DFT results

Calculations on the (11-20) rhombohedral AuCs5As2 surface (R-3m, rhombohedral) (12.3 Å thick film) with HSE12 yield a conduction band minimum below the vacuum level of 1.3 eV.
With DFT-r2SCAN, we obtain for Sr2UCu2S5 (C2/m) a highest spin magnetic moment among all atomic sites of 1.932 Bohr magnetons.
Calculations on the (010) orthorhombic PtK2Sb2 surface (Cmcm, orthorhombic) (14.5 Å thick film) with HISS yield a conduction band minimum below the vacuum level of 1.8 eV.
With SCAN+rVV10, we obtain for monoclinic Pd5Ag3Pt2Nb2 (Cm, monoclinic) a density of states N(E) averaged over approximately EF ± 0.4 eV of 0.445 states/eV per atom.
Calculations on the Au_Cu defect (next to 6 Ag and 6 Cu) in rhombohedral Cu7Ag2 (R-3, rhombohedral) (1 of 28 replaced) with r2SCAN+SOC (remark: doubtful: it includes the strain energy of another functional's geometry) yield a substitutional energy of 0.0 eV.
Calculations on the (10-10) surface of ThIrAl (P-62m) (12.3 Å film) with SevenNet-0 (machine-learned potential) yield an E_surf of 1.0 J/m2.
With DFT-r2SCAN, we obtain for the Ga_Zn defect (site 2 of 2) in tetragonal Zn3Pt4Ta (P4/mmm, tetragonal) (16.7% Ga-doped) a density of states N(E) averaged over approximately EF ± 0.4 eV of 0.332 states/eV per atom.
Calculations on triclinic Pd2CoGe8 (P-1, triclinic) with DFT-r2SCAN yield a ΔEf of 0.0 eV per atom.
Calculations on Zr3Pd2Al (P4/mmm) with optB88-vdW yield a density of states N(E) averaged over approximately EF ± 0.2 eV of 0.819 states/eV per atom.
Calculations on the Sn_V defect in trigonal Mo2VTiN4 (P3m1, trigonal) (1 of 4 replaced) with mBEEF (remark: doubtful: the cells may differ in a second way, such as a distortion that only some of them made, so their differences needn't come from the stated change) yield a density of states N(E) averaged over approximately EF ± 0.4 eV of 0.415 states/eV per atom.
With DFT-PBEsol, we obtain for the (100) tetragonal Ni2TbGe2 surface (I4/mmm, tetragonal) (4.0 Å thick film) a work function φ of 4.3 eV.
With DFT-HSE06, we obtain for the neutral V_O defect (3-fold site) in tetragonal NbHf2ScO8 (I-4, tetragonal) (simulation box of 24 atoms) a calculated largest eigenvalue gap in the neighborhood of the Fermi level of 2.629 eV, a calculated gap between the highest occupied and lowest unoccupied levels of 1.599 eV, a total spin magnetic moment of the cell of 2 Bohr magnetons and a highest spin magnetic moment among all atomic sites of 0.560 Bohr magnetons.
Calculations on the Ge_Si defect (site 2 of 2) in tetragonal LuSi2NbO8 (I-4, tetragonal) (1 of 8 replaced) with DFT-PBEsol yield a substitutional energy of 3.3 eV.
Calculations on the Zr_V defect in tetragonal RhVNb2 (P4_2/mmc, tetragonal) (1 of 8 replaced) with DFT-r2SCAN yield a density of states N(E) averaged over approximately EF ± 0.4 eV of 0.883 states/eV per atom.
Calculations on tetragonal NiCoTa (I4mm, tetragonal) with DFT-PBEsol yield a single-crystal elastic constant C12 of 258.2 GPa, a single-crystal elastic constant C13 of 167.7 GPa, a single-crystal elastic constant C33 of 383.9 GPa, a single-crystal elastic constant C44 of 85.06 GPa, a highest spin magnetic moment among all atomic sites of 0.455 Bohr magnetons and a VRH Poisson's ratio of 0.389.
Calculations on the (110) cubic CuAu surface (Pm-3m, cubic) (10.8 Å thick film) with r2SCAN+SOC yield a density of states N(E) averaged over approximately EF ± 0.2 eV of 0.315 states/eV per atom.
With PBEsol+SOC, we obtain for the (010) surface of HNiOCl (R3m) (4.9 Å film) a magnetic moment per atom of 0.5 Bohr magnetons per atom.
With DFT-r2SCAN, we obtain for monoclinic Sn6Au2Pd (C2/m, monoclinic) a mean atomic volume of 26 A^3/atom.
With PET-OMat-S (machine-learned potential), we obtain for monoclinic Bi3Sb2Se (C2/m, monoclinic) a mean atomic volume of 32 A^3/atom.
Calculations on tetragonal AlZn2Cu (I4/mmm, tetragonal) with DFT-PBEsol yield a density of states N(E) averaged over approximately EF ± 0.4 eV of 0.333 states/eV per atom.
With MACE-MPA-0 (machine-learned potential), we obtain for trigonal Ni2SnSe3 (P-3m1, trigonal) a shear modulus (VRH average) of 24.29 GPa, a VRH-averaged elastic modulus E of 63.27 GPa, a single-crystal elastic constant C11 of 98.86 GPa, a single-crystal elastic constant C12 of 42.48 GPa, a single-crystal elastic constant C13 of 39.09 GPa and a single-crystal elastic constant C33 of 59.49 GPa.
Calculations on the (100) orthorhombic GaB2As2Sb surface (Imm2, orthorhombic) (7.1 Å thick film) with DFT-PBEsol yield an ionization potential (IP) of 4.7 eV.
Calculations on the (100) tetragonal Mo4Zr surface (I4/m, tetragonal) (14.3 Å thick film) with HSEsol yield a density of states N(E) averaged over approximately EF ± 0.2 eV of 0.619 states/eV per atom.
Calculations on the (010) orthorhombic Ir2Ta surface (Cmmm, orthorhombic) (6.0 Å thick film) with DFT-r2SCAN yield an average nearest-neighbor distance of 2.717 Å, a z_max − z_min of the slab's atomic positions of 3.847 Å and a shortest interatomic distance of 2.706 Å.